DFT results

Crystal; Space group; System; Theory; Remark; Result
4H-SiC; P63mc; interstitial Fe, 4H polytype, charge -1, spin 1/2, about C1 symmetry, nucleus: Si with 4 C at 1.78 to 1.90 Å, 3.8 Å from the atom with the most spin; DD-PBE0 on HSE06 geometries; -; net spin on the atom (in its Voronoi cell) 0.001 electrons
pseudomorphic Mg on TiN(111) with 1 ML O in place of the next N layer; -; -; GGA-PBEsol; "the same calculation in r2SCAN+rVV10 missed its lab check on wetting; an idealized termination"; "energy per atom to add monolayer 1 from the unstrained bulk metal (negative if it wets) -0.19 eV; energy per atom to add monolayer 2 from the unstrained bulk metal -0.07 eV; energy per atom to add monolayer 3 from the unstrained bulk metal 0.04 eV; change in surface energy from the first monolayer, against the bulk metal -0.39 J/m²; binding energy per atom of the first monolayer against free atoms (positive if bound) 1.90 eV"
the reaction Al(N(CH3)2)* + H* → Al* + HN(CH3)2* on Al/Ir-terminated IrAl(110); -; -; rev-vdW-DF2; "the saddle has no imaginary mode on a rigid slab; the saddle is only one stage's, and another may be higher; DFT didn't follow the whole path"; "Al-N distance in the transition state (breaking bond) 2.95 Å; N-H distance in the transition state (forming bond) 1.03 Å; net Bader charge on the adsorbate in the transition state 1.11 e; zero-point correction to the forward barrier 0.14 eV"
Si3N4 layer on the (1-100) surface of GaN; -; "Ga atom (bonded to 1 H at 1.54 Å and 3 N at 1.97 to 2.00 Å; 0.7 Å into the GaN from the interface) in a stack"; HSE; one small model of the interface; intrinsic-atomic-orbital (IAO) charge of Ga (ground state) 0.65 e
molybdenum; #229; scandium on a molybdenum site at a coherent twin boundary (CTB) on (112); r²SCAN; not checked against measurements; segregation energy (on the site nearest the fault plane, negative if bound) -0.010 eV
clean RuAl(110) surface; -; "surface Al atom (bonded to 6 Ru and Al, and to F of the adsorbate; 0.1 Å above the adsorbate-free surface's top heavy atom) beside reacted WF6 (split into F4W (on Al and Ru) and 2 × F (on Al and Ru)), adsorbed at an areal density of 1.00/nm²"; r2SCAN ΔSCF on r2SCAN+rVV10 geometries; "its lab check passed, but had no case like this; other products may be lower"; "core-level Al 2p3/2 binding-energy shift (relative to the substrate's own line) 0.83 eV; initial-state part of the Al 2p3/2 shift (relative to the substrate's own line) 0.91 eV; final-state (screening) part of the Al 2p3/2 shift (relative to the substrate's own line) -0.08 eV"
single Cu adatom on clean tetragonal W2N(001) (β-Mo2N structure); -; -; transition-state theory on RPBE with rev-vdW-DF2's prefactor; "the same calculation in r2SCAN+rVV10 missed its lab check on barriers; the surface is metastable, as it has a lower form"; "rate per path of hopping in the second easiest direction (25 °C) 0.016 s⁻¹; rate per path of hopping in the second easiest direction (100 °C) 15 s⁻¹; rate per path of hopping in the second easiest direction (250 °C) 37000 s⁻¹; rate per path of hopping in the second easiest direction (400 °C) 2.7e+06 s⁻¹"
gas-phase dissociative electron attachment e⁻ + GeMeCl2 → GeMeCl + Cl⁻; -; -; B2GP-PLYP-D3(BJ)//ωB97X-D3(BJ); not checked against measurements; thermochemical threshold energy at 0 K -0.90 eV
monoclinic hafnia; -; substitutional La on the Hf site complexed with an O vacancy defect (LaHf–VO), charge -2, spin 1/2, on the O site with 3 Hf at a mean 2.08 Å, about C1 symmetry, nucleus: O with 4 Hf at 2.15 to 2.31 Å, 3.96 Å from the atom with the most spin; r2SCAN on HSE06 geometries; -; "quadrupole coupling eQVzz/h of ¹⁷O -0.79 MHz; net spin on the atom (in its Voronoi cell) 0.024 electrons"
GeBr2⁺ + I dissociation pathway of isolated GeBr2I⁺; -; -; ωB97M-V//ωB97X-D3(BJ); not checked against measurements; dissociation energy at 0 K 2.45 eV
CH3NHCH2 adsorbed on Co(0001); -; -; rev-vdW-DF2; -; "shortest bond from adsorbate C to surface Co 2.12 Å; shortest bond from adsorbate N to surface Co 2.00 Å; longest C-H bond length within the adsorbate 1.12 Å; C-N bond length within the adsorbate 1.47 Å; N-H bond length within the adsorbate 1.02 Å"
Pca2_1 ZrO2 (011) slab in vacuum (7 cation layers); -; c as the polar axis, unpassivated; r2SCAN+rVV10; not checked against measurements; energy of the crystal that it was cut from relative to the bulk monoclinic (P21/c) phase 34.8 meV per cation
gas-phase EI fragmentation AlOI + e⁻ → [AlI]⁺ + O + 2e⁻; -; -; CCSD(T)//ωB97X-D3(BJ); not checked against measurements; thermochemical threshold energy at 0 K 13.19 eV
silanol-terminated alpha-cristobalite SiO2 (101) surface, 4.9 OH nm⁻², all single silanols; -; "etch step (*CH2)(*O)2SiF + H(g) → (*O)2SiF• + *CH3 (H• breaking the Si-C back bond, from the C side; CH2 in place of one of the site's O neighbours), A = 1.63 nm² per surface cell"; RPBE//r2SCAN+rVV10; not checked against measurements; adsorption energy before reaction (negative if bound) 0.09 eV
amorphous In-Ga-Zn-O (In:Ga:Zn = 4:1:1); -; "In atom (neighbours O at 2.06, 2.14, 2.14, 2.25 and 2.27 Å; H at 1.95 Å; nearest metal In at 3.20 Å; 1.95 Å from the defect) at an O vacancy holding two H (charge 0; as two H on metals; the missing O was bonded to 3 In and 1 Zn; nearest metals In at 2.1 Å, In at 2.1 Å, In at 2.1 Å, In at 3.3 Å and In at 3.8 Å)"; r²SCAN; "not checked against measurements; a learned potential made the glass; includes a lasting rearrangement of the glass; with the core hole its sign may differ"; "initial-state In 1s binding-energy shift (relative to its element's mean in the defect-free film) -0.44 eV; initial-state In 1s binding-energy shift (relative to the same atom without the defect) 0.36 eV"
bare TiN(100); -; reaction HexSH → SH* + C6H13* (HexSH = hexanethiol), 1.16 nm² cell; optB88-vdW//r2SCAN+rVV10; not checked against measurements; reaction energy (from the separated reactants to the adsorbed products) -1.86 eV
F⁺ elimination from SiF2(NH3)⁺ in vacuum to yield SiF(NH3); -; -; ωB97M-V//ωB97X-D3(BJ); not checked against measurements; dissociation energy at 0 K 15.85 eV
pristine Cu(111); -; MoF6 adsorbed, 0.88 nm² slab cell, gas phase at 10 Pa; transition-state theory on optB88-vdW//r2SCAN+rVV10; not checked against measurements; log10 of the equilibrium fractional coverage by the intact molecule, ignoring reactions (250 °C) -2.1
the gas-phase dissociative ionization e⁻ + Rh(CO)2 → Rh(CO) + CO⁺ + 2 e⁻; -; -; ωB97M-V//ωB97X-D3(BJ); not checked against measurements; thermochemical threshold energy at 0 K 15.45 eV
c-CH2CH2CH2CH2CH2CH/Ru(10-15); -; -; optB88-vdW//rev-vdW-DF2; the same calculation in rev-vdW-DF2 missed its lab check; formation energy (against CH4(g) and H2(g)) 3.33 eV
transition state for the gas-phase abstraction reaction IrH(CO)4 + OH → Ir(CO)4 + H2O; -; reaction path with spin multiplicity 2; ωB97X-D3(BJ); -; "magnitude of the imaginary frequency 45 cm-1; total Hirshfeld charge on the first reactant's atoms 0.04 e; net spin population on the first reactant's atoms 0.10"
the reaction CCHCO* → CHC* + CO* on Ir(111); -; -; rev-vdW-DF2; this method missed its lab check; activation barrier from the adsorbed reactant 0.69 eV
an interstitial O2 molecule in amorphous In-Ga oxide (In:Ga = 1:2); -; at a site beside a void where it rests at charge 0 as a triplet O2 molecule, with O bonded to no metal, and O bonded to no metal, Fermi level at the conduction band minimum, against O2 gas; DD-PBE0; "a learned potential made the glass; not checked against measurements, and a related check on crystals missed; without dispersion; one site in one model"; "formation energy (charge 0) 1.63 eV; formation energy (charge -1) 0.09 eV; formation energy (charge -2) -1.13 eV"
amorphous InGaZnO4 of low density (4.75 g/cm³); -; "O atom (bonded to 2 In, 1 Ga and 1 Zn; 3.16 Å from the defect) at an O vacancy holding one H (charge -1; as H on metal; the missing O was bonded to 2 In and 1 Zn; nearest metals Zn at 1.8 Å, In at 2.3 Å, In at 2.3 Å, Ga at 3.2 Å and Ga at 3.7 Å)"; r²SCAN; "such values missed their lab check; a learned potential made the glass; metals trap two of the electrons, and in HSE06 such forms are almost never as stable as charge +1"; "quadrupole coupling C_Q of ¹⁷O -1.94 MHz; field-gradient asymmetry η 0.23"
Rh2Ta; #62; geometry optimized at the r²SCAN level, axis convention b < a < c; HSE; -; ballistic conductance per area (across the (111) plane) 0.269 ×10¹⁵ S/m²
clean NiSi(010) (Pnma setting, b the shortest axis); -; N atom (bonded to 2 Si and 2 Ni of the surface) of reacted NF3 (split into N (on Ni and Si) and 3 × F (on Si)), adsorbed at an areal density of 0.89/nm²; PBEsol ΔSCF on r2SCAN+rVV10 geometries; "not checked against measurements; the thin slab distorts; the surface is metastable, as it has a lower form; other products may be lower"; core-level N 1s binding-energy shift (relative to N bonded to 3 F in gaseous NF3, after adding the adsorbate-free surface's work function) -12.32 eV
NH2/NH-terminated β-Si3N4(0001) with 6.0 NH2 nm⁻² and 6.0 NH nm⁻²; -; "C atom (in C2H5Zn; bonded to 3 H and C) of the adsorbed product of the step N-H* + ZnEt2 → N-ZnEt* + C2H6, adsorbed at an areal density of 0.67/nm²"; HSE06 ΔSCF on r2SCAN+rVV10 geometries; "its lab check passed, but had no case like this; the product may have lower forms"; core-level C 1s binding energy (from the vacuum level of the adsorbate-free surface, calibrated to one measured line) 288.75 eV
cleavage of the Si–H bond in the Si(SiH3)3–H cluster model of silicon by F⁻ in aqueous solution; -; explicit solvation by 3 extra waters, 1 molar etchant, direct channel, not via an adduct; r2SCAN-D4/SMD//B3LYP-D4; this method missed its lab check; "Gibbs energy barrier at 25 °C (largest rise from the reactants or any minimum reached first) 122.6 kJ/mol; log10 of the Eyring rate per bond in s⁻¹ (25 °C, 1 mol/L of etchant) -8.7"
cobalt–krypton neutral-atom pair in isolation; -; lowest unrestricted SCF solution located; scalar-relativistic r2SCAN; -; "expectation value of S² (1.2 Å apart) 0.75; expectation value of S² (1.3 Å apart) 0.75; expectation value of S² (1.4 Å apart) 0.76; expectation value of S² (1.5 Å apart) 0.76; expectation value of S² (1.6 Å apart) 0.79; expectation value of S² (1.8 Å apart) 1.09"
ion-pair production in the gas phase (e + GeH2F2 → GeHF2⁺ + H⁻ + e); -; -; ωB97M-V//ωB97X-D3(BJ); not checked against measurements; thermochemical threshold energy at 0 K 11.69 eV
zirconium mononitride; #225; under (001)[110] shear, all other stress components relaxed; r²SCAN; -; "distance between the Zr-N neighbours that the load stretches most (at 0% shear strain) 2.293 Å; distance between the Zr-N neighbours that the load stretches most (at 1.4% shear strain) 2.293 Å; distance between the Zr-N neighbours that the load stretches most (at 3.5% shear strain) 2.295 Å; distance between the Zr-N neighbours that the load stretches most (at 7% shear strain) 2.300 Å; distance between the Zr-N neighbours that the load stretches most (at 10.5% shear strain) 2.309 Å; distance between the Zr-N neighbours that the load stretches most (at 14% shear strain) 2.325 Å"
monoclinic cobalt monogermanide; #12; r²SCAN geometry, b < c < a setting; r2SCAN+SOC + Boltzmann transport with a constant mean free path; "the same calculation in r2SCAN missed its lab check; so anisotropic that a polycrystal's value can lie far from the mean"; "apparent carrier density from the size of the mean Hall coefficient at 295 K 11.8 ×10²² cm⁻³; Hall mobility at 295 K per nm of mean free path 0.439 cm²/(V s)"